Simulation summary

At the DFT (PBE) level, Cs₅RbO₂Br₂ [I4/mmm, tetragonal] shows an E_form of -1.3 eV/atom.
According to DFT (PBE), BaSrTi₂O₆ [I4mm, tetragonal] has a volume per atom of 13 Å³ per atom.